Computed values

Calculations on fluorine replacing oxygen (F_O) in η-carbide-type Ti3Cu3O (1 in 4) with PBEsol+DMFT yield a largest screened d-shell local moment in the paramagnetic phase of 0.339 μB and a largest instantaneous d-shell magnetic moment of 1.664 μB.
With PBEsol+DMFT, we obtain for Sc substituting for Y in Ba2YMoO6 [Fm-3m] (1 in 4) a largest screened d-shell local moment in the paramagnetic phase of 0.935 μB and a largest instantaneous d-shell magnetic moment of 1.737 μB.
With PBEsol+DMFT, we obtain for Zr2FeAl3 [R-3m] a largest screened d-shell local moment in the paramagnetic phase of 1.331 μB and a largest instantaneous d-shell magnetic moment of 2.126 μB.
Calculations on HfNbSn(0 0 1) [I4/mmm] (7.6 Å film) with PBEsol+DMFT yield a largest screened d-shell local moment in the paramagnetic phase of 0.087 μB, a largest instantaneous d-shell magnetic moment of 1.704 μB and a QP mass enhancement of 1.052.
With PBEsol+DMFT, we obtain for Fe2CoPdNi2 [C2/m] a largest screened d-shell local moment in the paramagnetic phase of 2.155 μB and a largest instantaneous d-shell magnetic moment of 2.555 μB.
With PBEsol+DMFT, we obtain for platinum replacing palladium (Pt_Pd) in CsCl-type MnPd (1 in 16) a largest screened d-shell local moment in the paramagnetic phase of 3.917 μB and a largest instantaneous d-shell magnetic moment of 4.002 μB.
With PBEsol+DMFT, we obtain for a neutral vanadium-on-cobalt antisite in CoVS3 [P2_1/m] (30-atom cell) a largest screened d-shell local moment in the paramagnetic phase of 1.793 μB and a largest instantaneous d-shell magnetic moment of 2.340 μB.
Calculations on a neutral Co vacancy (site 2 of 3) in Co6AlGe [P4/mmm] (32-atom cell) with PBEsol+DMFT yield a largest screened d-shell local moment in the paramagnetic phase of 1.633 μB and a largest instantaneous d-shell magnetic moment of 1.874 μB.
With PBEsol+DMFT, we obtain for titanium replacing indium (Ti_In) (site 1 of 3) in In7Te10 [R32] (1 in 14) a largest screened d-shell local moment in the paramagnetic phase of 1.072 μB and a largest instantaneous d-shell magnetic moment of 1.667 μB.
Calculations on Ni3AgCu2Sn2 [Pm] with PBEsol+DMFT yield a largest screened d-shell local moment in the paramagnetic phase of 0.072 μB, a largest instantaneous d-shell magnetic moment of 0.954 μB and a QP mass enhancement of 1.287.
With PBEsol+DMFT, we obtain for VNi2Ga [P6_3/mmc] a largest screened d-shell local moment in the paramagnetic phase of 0.446 μB and a largest instantaneous d-shell magnetic moment of 2.015 μB.
With PBEsol+DMFT, we obtain for the (010) surface of Na2TiNi2S4 [C2/m] (3.5 Å film) a largest screened d-shell local moment in the paramagnetic phase of 0.977 μB and a largest instantaneous d-shell magnetic moment of 1.499 μB.
With PBEsol+DMFT, we obtain for the neutral molybdenum self-interstitial (Mo_i) in V2ReMoS8 [Pmm2] (24-atom cell) a largest screened d-shell local moment in the paramagnetic phase of 2.416 μB and a largest instantaneous d-shell magnetic moment of 2.774 μB.
Calculations on Mo substituting for V in BiVO4 [Pnna] (1 in 8) with PBEsol+DMFT yield a largest screened d-shell local moment in the paramagnetic phase of 0.432 μB and a largest instantaneous d-shell magnetic moment of 1.519 μB.
With PBEsol+DMFT, we obtain for the (101) surface of CsRh2As2 [I4/mmm] (7.7 Å film) a largest screened d-shell local moment in the paramagnetic phase of 0.132 μB, a largest instantaneous d-shell magnetic moment of 1.225 μB and a QP mass enhancement of 1.102.
With PBEsol+DMFT, we obtain for the neutral silver self-interstitial (Ag_i) in AgCr4AlS8 [F-43m] (28-atom cell) (remark: not the ground state) a largest screened d-shell local moment in the paramagnetic phase of 3.355 μB and a largest instantaneous d-shell magnetic moment of 3.545 μB.
With PBEsol+DMFT, we obtain for CrAuSe4 [P2/m] a largest screened d-shell local moment in the paramagnetic phase of 3.242 μB and a largest instantaneous d-shell magnetic moment of 3.458 μB.
Calculations on beryllium replacing copper (Be_Cu) (site 1 of 2) in Cu3Nb2O8 [P-1] (1 in 6) with PBEsol+DMFT (remark: not the ground state) yield a largest screened d-shell local moment in the paramagnetic phase of 0.920 μB and a largest instantaneous d-shell magnetic moment of 0.976 μB.
Calculations on Co2P2O7 [C2/m] with PBEsol+DMFT yield a largest screened d-shell local moment in the paramagnetic phase of 2.920 μB and a largest instantaneous d-shell magnetic moment of 2.934 μB.
Calculations on the (100) surface of Hf2NiZnN [P4/nmm] (6.8 Å film) with PBEsol+DMFT yield a largest screened d-shell local moment in the paramagnetic phase of 0.084 μB, a largest instantaneous d-shell magnetic moment of 1.025 μB and a QP mass enhancement of 1.088.
With PBEsol+DMFT, we obtain for bromine replacing oxygen (Br_O) (4-fold site) in fergusonite YNbO4 (1 in 16) a largest screened d-shell local moment in the paramagnetic phase of 0.826 μB and a largest instantaneous d-shell magnetic moment of 1.515 μB.
Calculations on Mn substituting for Pt in NiAs-type PtSn [P63/mmc] (25% Mn) with PBEsol+DMFT yield a largest screened d-shell local moment in the paramagnetic phase of 3.282 μB and a largest instantaneous d-shell magnetic moment of 3.469 μB.
With PBEsol+DMFT, we obtain for Ru2CuO6(1 0 0) [P4_2/mnm] (4.5 Å film) a largest screened d-shell local moment in the paramagnetic phase of 0.505 μB, a largest instantaneous d-shell magnetic moment of 1.672 μB and a QP mass enhancement of 1.641.
Calculations on Cr2Al [P-3m1] with PBEsol+DMFT yield a largest screened d-shell local moment in the paramagnetic phase of 0.165 μB, a largest instantaneous d-shell magnetic moment of 1.944 μB and a QP mass enhancement of 1.276.
With PBEsol+DMFT, we obtain for a neutral tantalum-on-zirconium antisite (Ta_Zr) in ZrTaCo4 [F-43m] (24-atom cell) a largest screened d-shell local moment in the paramagnetic phase of 0.353 μB and a largest instantaneous d-shell magnetic moment of 1.512 μB.
Calculations on a neutral Rh-on-Ni antisite in Ir2RhCo4Ni [P4/mmm] (32-atom cell) with PBEsol+DMFT yield a largest screened d-shell local moment in the paramagnetic phase of 0.497 μB and a largest instantaneous d-shell magnetic moment of 1.576 μB.
With PBEsol+DMFT, we obtain for PbMn2Cl6(11-20) [P-31m] (9.7 Å film) a largest screened d-shell local moment in the paramagnetic phase of 4.872 μB and a largest instantaneous d-shell magnetic moment of 4.885 μB.
With PBEsol+DMFT, we obtain for Sr3TiFe2O9 [P-3m1] a largest screened d-shell local moment in the paramagnetic phase of 3.777 μB and a largest instantaneous d-shell magnetic moment of 3.936 μB.
With PBEsol+DMFT, we obtain for MnNiSn [F-43m] a largest screened d-shell local moment in the paramagnetic phase of 3.607 μB and a largest instantaneous d-shell magnetic moment of 3.752 μB.
With PBEsol+DMFT, we obtain for a neutral cobalt-site vacancy (V_Co) (site 4 of 4) in Mg3NbCo8 [P3m1] (36-atom cell) a largest screened d-shell local moment in the paramagnetic phase of 0.656 μB and a largest instantaneous d-shell magnetic moment of 1.806 μB.
Calculations on V5Mo7(1 0 0) [C2/m] (6.5 Å film) with PBEsol+DMFT yield a largest screened d-shell local moment in the paramagnetic phase of 0.478 μB, a largest instantaneous d-shell magnetic moment of 2.012 μB and a QP mass enhancement of 1.299.
With PBEsol+DMFT, we obtain for MgV2Cl6 [C2/m] (remark: not the ground state) a largest screened d-shell local moment in the paramagnetic phase of 2.970 μB and a largest instantaneous d-shell magnetic moment of 3.046 μB.